Computed values

crystal & case & functional & remark & energy relative to the wurtzite phase [meV per formula unit] \\
\hline
layered hexagonal AlN doped with 8.33 cat% Ga, held flat & zero external stress, random alloy modelled by one Al$_{44}$Ga$_4$N$_{48}$ SQS & r2SCAN & not checked against measurements & 264.3 \\
layered hexagonal AlN doped with 50 cat% Y, held flat & zero external stress, random alloy modelled by one Al$_{24}$Y$_{24}$N$_{48}$ SQS & HSE06 on r2SCAN+rVV10 geometries & not checked against measurements & 140.9 \\
Al$_{0.67}$Sc$_{0.33}$N constrained to the flat-layered hexagonal structure and containing 6.25% Zn on a cation basis plus compensating V_N on 2.08% of the N sublattice & zero external stress, random alloy modelled by one Al$_{29}$Sc$_{16}$Zn$_3$N$_{47}$ SQS & HSE06 on r2SCAN+rVV10 geometries & not checked against measurements & 78.2 \\
rock-salt AlN with 6.25% of the cations replaced by Zn and 2.08% of the N atoms removed for charge neutrality & zero external stress, random alloy modelled by one Al$_{45}$Zn$_3$N$_{47}$ SQS & HSE06 on r2SCAN+rVV10 geometries & the same calculation in r2SCAN+rVV10 missed its lab check & 282.6 \\
rock-salt Al$_{0.75}$Sc$_{0.25}$N with 18.8% of the cations replaced by Ca and 6.25% of the N atoms removed for charge neutrality & zero external stress, random alloy modelled by one Al$_{27}$Sc$_{12}$Ca$_9$N$_{45}$ SQS & HSE06 on r2SCAN+rVV10 geometries & the same calculation in r2SCAN+rVV10 missed its lab check & 50.1 \\
rock salt GaN with Ca on 4.17% of the cation sites and Hf on 4.17% of the cation sites & stress-free, one quasi-random Ga44Ca2Hf2N48 cell & r2SCAN & the same calculation in r2SCAN+rVV10 missed its lab check & 792.5 \\
dysprosium-doped zinc blende GaN, 16.7 at.% on the cation sublattice & zero external stress, random alloy modelled by one Ga$_{40}$Dy$_8$N$_{48}$ SQS & r2SCAN+rVV10 & not checked against measurements & 45.0 \\
cubic (zinc blende) GaN with 12.5 cation% substitutional Mg and compensating N vacancies (4.17% of N sites) & zero external stress, random alloy modelled by one Ga$_{42}$Mg$_6$N$_{46}$ SQS & LDA & not checked against measurements & 28.2 \\